Simulation summary

gaseous TiCpF3, name: (cyclopentadienyl)trifluorotitanium; B2GP-PLYP-D3(BJ)//ωB97X-D3(BJ) (remark: not checked against measurements); vertical ionization energy: 9.99 eV; adiabatic ionization potential: 9.45 eV; vertical first electron affinity: 0.32 eV; EA_adiab: 1.13 eV; VDE of the anion: 1.69 eV
the gas-phase dissociative electron attachment e⁻ + Si(SiMe3)Cl2 → Si(SiMe3)Cl⁻ + Cl; B2GP-PLYP-D3(BJ)//ωB97X-D3(BJ) (remark: not checked against measurements); thermochemical threshold at 0 K: 2.31 eV
BaTiO₃ in the perovskite structure with 1 Y and 1 F substituting for Ti and O, respectively, per 8 f.u., lowest in energy of the arrangements tried, cell shape and volume relaxed, space group P1; r2SCAN+rVV10 (remark: not checked against measurements); maximum O displacement from the ideal position: 0.24 Å; maximum F displacement from the ideal position: 0.07 Å
missing O atom near the interface of amorphous Al₂O₃ with amorphous In₃GaZn₂O₈, 6.7 Å deep in the a-In₃GaZn₂O₈ layer measured from interface 2, bonded to 4 In; r2SCAN meta-GGA (remark: one site in one model; one charge is only metastable; the glass itself may hold the carrier; the defect moves or rebonds away from this site; not converged with the cell's size; a lower structure may be missing; the same calculation in HSE06 missed its lab check); Fermi level above the amorphous In₃GaZn₂O₈ VBM at which charge states +2 and 0 have equal formation energy: 1.94 eV
Cl-covered Si(001)-2×1, reaction Ge2H6(g) + Cl* → GeH3* + GeH3Cl(g) (exchange with a surface group; the two bonds swap partners) at a surface Ge atom next to Si, 2.36 nm² cell; ωB97M-V//r2SCAN+rVV10 (remark: not checked against measurements; a lower path may exist); barrier height referenced to the adsorbed state: 2.13 eV; transition-state energy relative to the separated reactants: 1.86 eV; ΔE‡_rev (adsorbed products): 2.33 eV
gaseous Os(OH)2, name: dihydroxoosmium; ωB97M-V//ωB97X-D3(BJ) (remark: a ground state's spin is unsure); electronic energy of the quintet relative to the triplet: 0.05 eV
OH adsorbed on Mo(110) already carrying 2.7 CH₂CHCH₂ adsorbates per square nanometre, in-plane cell area 1.12 nm²; r2SCAN+rVV10//rev-vdW-DF2 (remark: the same calculation in rev-vdW-DF2 missed its lab check on clean surfaces); formation energy w.r.t. H₂O(g) + H₂(g): -1.36 eV; ΔΔE_ads vs. clean surface (positive = weaker binding): 0.20 eV
reaction O2* → 2 O* on Ru/Si-terminated CsCl-type RuSi(110) precovered with 13.4 O per nm², in-plane cell area 0.97 nm²; RPBE//rev-vdW-DF2 (remark: the surface itself rearranges; the layer rearranges into a higher form than its reference, and a lower one may exist; an adsorbed state may be short-lived; it may split as it lands; the layer has a lower arrangement that the search missed; may include a further rebuilding of the surface; the path may rise further; only an estimate, as no saddle converged); activation barrier relative to the adsorbed reactant: 0.05 eV
amorphous HfO₂ surface with an OH density of 6.7 nm⁻², full inhibitor layer of butylphosphonic acid (bound by BuPO3H2 + OH* → PC4H10O3* + H2O), A = 1.19 nm², θ = 3.3 molecules nm⁻²; r2SCAN+rVV10 (remark: one patch of a glass that a learned potential made; sensitive to the site; some protons have moved); absolute energy of the slab's highest occupied level (vs. vacuum): -5.85 eV; LUMO energy of the slab relative to the vacuum level: -1.53 eV
hydroxylated α-Al2O3(0001), with 15.3 bridging OH per nm², C atom (bonded to 3 H and C; one of 4 alike) of intact adsorbed Zr(NEtMe)4, coverage 0.73 per nm²; r2SCAN+rVV10; d(C–H): 1.09 Å; interatomic distance between bonded C atoms: 1.53 Å; Δz above the uppermost heavy atom of the adsorbate-free surface: 3.1 Å
the reaction Ni(Me-amd)2(g) + SiH2I2(g) → NiSi(s) + 2 HMe-amd(g) + I2(g), HMe-amd: N,N'-dimethylacetamidine, Me-amd: N,N'-dimethylacetamidinate; ωB97M-V with measured sublimation enthalpies and rev-vdW-DF2's formation energy of the solid (remark: this method missed its lab check); reaction enthalpy at 298 K: -1.27 eV
(101) surface of α-cristobalite SiO₂ with 4.9 Q³ silanols/nm², band of the umbrella of CH3 bonded to N (4 modes per cell) at the reacting site after the step O-H* + SiMe2(NMe2)2 → O-SiMe(NMe2)2* + CH4, in-plane cell area of 1.6 nm²; r2SCAN+rVV10 (remark: such values missed their lab check in r2SCAN+rVV10; the product may have lower forms); minimum harmonic wavenumber among the band's modes: 1433 cm^-1; maximum harmonic wavenumber among the band's modes: 1468 cm^-1
polar orthorhombic (Pca21) Hf₀.₅Zr₀.₅O₂ with Al on 6.25% of the cation sites and Ta on 6.25% of the cation sites, fully relaxed, one Hf₁₄Zr₁₄Al₂Ta₂O₆₄ special quasirandom structure (SQS), single-domain, x_1 along the long axis and x_3 along P, with P referenced to fluorite; HSE06 hybrid DFT (remark: not checked against measurements); elastic constant C44: 88 GPa; elastic constant C55: 66 GPa; elastic constant C66: 112 GPa
borosilicate glass with 4 B per 15 Si and one extra Ga atom, q = +2, midgap Fermi level, mean over the most stable site in each supercell; PBEsol on r2SCAN geometries (remark: not checked against measurements; the glass is a bond-switching model); heat of solution relative to bulk Ga: 4.51 eV; incorporation energy relative to an isolated Ga atom: 1.45 eV
clean NiAl(110) surface, C atom (bonded to 3 H and C; one of 2 alike) of intact adsorbed SiH3(NEt2), θ = 1.08 nm⁻²; r2SCAN on r2SCAN+rVV10 geometries; atoms-in-molecules (AIM) charge on C in the ground state: 0.06 e; range of initial-state C 1s core-level shifts among like atoms (max − min): 0.24 eV
perovskite CaTiO₃:Sn (6 Sn_Ti per 8 f.u.), single quasi-random supercell, zero stress; DFT-LDA (remark: not checked against measurements); energy of formation from the perovskites, 0.25 CaTiO₃ + 0.75 CaSnO₃: 33.5 meV per formula unit
gas-phase dissociative electron attachment e⁻ + GeMe2Cl2 → GeMe2Cl + Cl⁻; PBE0-D3(BJ)//ωB97X-D3(BJ) (remark: not checked against measurements); thermochemical threshold at 0 K: 0.71 eV
Si(100)-(2×1), with one H on each dimer atom, reaction Si-H* + SiMe3(NEt2) → Si-SiMe3* + HNEt2 (ligand exchange on a hydrogen-ended surface), 1.18 nm² cell; RPBE//r2SCAN+rVV10 (remark: not checked against measurements); barrier height referenced to the adsorbed state: 1.57 eV; transition-state energy relative to the separated reactants: 2.01 eV; ΔE‡_rev (adsorbed products): 1.54 eV; overall energy barrier including desorption (largest rise from any state to a later one): 2.01 eV
oxidative addition reaction PtCl₂(CO) + Si₂H₆ → Pt(SiH₃)₂Cl₂(CO) in the gas phase; r2SCAN-D4//ωB97X-D3(BJ) (remark: the same calculation in ωB97M-V missed its lab check on transition metals' reaction enthalpies; a species has a lower, rearranged form); 298 K reaction enthalpy: -174.8 kJ/mol
initially bare rutile TiO2(110), after adsorbing 0.9 HBr per nm², 1.15 nm² cell; r2SCAN+rVV10 (remark: sensitive to the slab's thickness); ΔE_vac vs. the unmodified surface (referenced to the potential deep in the slab): 0.14 eV
first intermediate in the aqueous cleavage of the Si-O bond of Si(NH2)2(OH)-OSiH3 (a cluster model of silicon oxynitride) by HF with H3O⁺, 3 further explicit waters, etchant at 1 mol/L, its parts already together, associative path; at this point: adduct; B3LYP-D4/C-PCM; Si-O bond distance (bond to the leaving group): 1.655 Å; silicon–fluorine distance in the new bond: 1.715 Å; angle of the new bond relative to the bond to the leaving group: 93 deg
tetragonal P42/nmc ZrO₂ with N occupying 6.25% of anion sites and compensating V_O on 3.12% of O sites, fully relaxed Zr₃₂O₅₈N₄ supercell; r2SCAN meta-GGA (remark: the same calculation in r2SCAN+rVV10 missed its lab check); orientationally averaged static dielectric constant, clamped cell: 49.3; ε_min^S (static, smallest principal value): 21.4; intermediate principal low-frequency dielectric constant at constant strain, ionic plus electronic: 56.2; highest principal static relative permittivity at constant strain: 70.4
amorphous InGaZnO₄, In atom (bonded to 6 O at 2.11 to 2.29 Å), sample 8, generated by quenching, no defect introduced; r2SCAN meta-GGA (remark: such values missed their lab check, which had only other elements; a learned potential made the glass); nuclear quadrupole interaction constant C_Q(¹¹⁵In): -187 MHz; electric field gradient asymmetry parameter: 0.62
acetic acid adsorbed on a free monolayer of h-BN, molecularly adsorbed at 0.74 per nm²; rev-vdW-DF2//r2SCAN+rVV10 (remark: not checked against measurements); adsorption energy E_ads (negative = exothermic): -0.28 eV